Computed values

formula; system; functional; remark; quadrupole coupling C_Q of ¹⁷O [MHz]; field-gradient asymmetry η
amorphous multicomponent oxide with In, Ga and Zn cations in a mole ratio of 1:3:2; "O atom (bonded to 1 In and 2 Zn; to 1 In and 3 Zn without the defect; 3.45 Å from the defect) at an O vacancy holding one H (charge -1; as H on metal; the missing O was bonded to 2 Ga and 1 Zn; nearest metals Zn at 1.2 Å, Ga at 1.8 Å, Ga at 2.2 Å, Zn at 3.1 Å and Zn at 3.6 Å)"; r²SCAN; "such values missed their lab check; a learned potential made the glass; metals trap two of the electrons, and in HSE06 such forms are almost never as stable as charge +1; includes a lasting rearrangement of the glass"; -5.76; 0.81